AgCaSi3Sr (space group Fmmm)
functional: DFT-r2SCAN
E_f: -0.52 eV per atom

CHfNZr (space group R3m)
functional: DFT-r2SCAN
E_f: -1.54 eV per atom

AgSO4 (silver(II) sulphate) (space group Pnma)
functional: DFT-r2SCAN
E_f: -1.01 eV per atom

B15CaK7Lu2O30 (space group R32)
functional: DFT-r2SCAN
E_f: -2.74 eV per atom

RhSi4As4 (space group P1)
functional: DFT-r2SCAN
E_f: -0.21 eV per atom

Mn8SiZr3 (space group Cm)
functional: DFT-r2SCAN
E_f: -0.11 eV per atom

BaSrLaBiO6 (space group Pc)
functional: DFT-r2SCAN
E_f: -2.57 eV per atom

Rb2ZnPdF6 (space group Fm-3m)
functional: DFT-r2SCAN
E_f: -2.47 eV per atom

CuRu4Ti5 (space group P4/mmm)
functional: DFT-r2SCAN
E_f: -0.67 eV per atom

Ba2PuTaO6 (space group C2/m)
functional: r2SCAN+U
E_f: -3.41 eV per atom

Bi2SbSr (space group P4/mmm)
functional: r2SCAN+rVV10
E_f: -0.50 eV per atom

AlNbZn2 (space group P4/mmm)
functional: DFT-r2SCAN
E_f: -0.33 eV per atom

KO9Si2V3 (space group P63/mmc)
functional: r2SCAN+U
E_f: -2.75 eV per atom

Sc4Sr (space group I4/mmm)
functional: DFT-r2SCAN
E_f: 0.17 eV per atom

I2Sn2Te (space group R-3m)
functional: r2SCAN+rVV10
E_f: -0.41 eV per atom

Hf2Ni4Sb4Zr (space group I-42m)
functional: DFT-r2SCAN
E_f: -0.69 eV per atom

BiGa3Pt4Sr2 (space group P-4m2)
functional: DFT-r2SCAN
E_f: -0.83 eV per atom

CeCr2B6 (space group Immm)
functional: DFT-r2SCAN
E_f: -0.58 eV per atom

Zr6Zn23B (space group Fm-3m)
functional: DFT-r2SCAN
E_f: -0.35 eV per atom

H2I4TbY (space group P-6m2)
functional: r2SCAN+rVV10
E_f: -1.40 eV per atom

Rh5Sn2Y (space group Immm)
functional: DFT-r2SCAN
E_f: -0.44 eV per atom

CaPtAu3 (space group Cmcm)
functional: DFT-r2SCAN
E_f: -0.52 eV per atom

Ba4ClI2Rh (space group P2/m)
functional: r2SCAN+rVV10
E_f: -1.45 eV per atom

LaMgO6SrTa (space group F-43m)
functional: DFT-r2SCAN
E_f: -3.35 eV per atom

NbMoSe4 (space group P-6m2)
functional: r2SCAN+rVV10
E_f: -0.87 eV per atom

C18Ca (space group P-62m)
functional: r2SCAN+rVV10
E_f: -0.02 eV per atom

La5S4Se (space group Immm)
functional: r2SCAN+rVV10
E_f: -2.42 eV per atom

BaGaN (space group C2/m)
functional: DFT-r2SCAN
E_f: -0.63 eV per atom

Ga5Mg7Sn (space group Imm2)
functional: DFT-r2SCAN
E_f: -0.05 eV per atom

MnPt6Ta (space group P4/mmm)
functional: DFT-r2SCAN
E_f: -0.68 eV per atom

Cs2F5Sb (space group Cmcm)
functional: DFT-r2SCAN
E_f: -2.84 eV per atom

Al3Ni6V (space group P21/m)
functional: DFT-r2SCAN
E_f: -0.45 eV per atom